First-principles data

crystal & symmetry & method & magnetic moment [μB per atom] \\
\hline
AgCrF7 & #74 & r²SCAN+U & 0.00 \\
Pa2Os2Ir4B & #139 & DFT-r2SCAN & 0.00 \\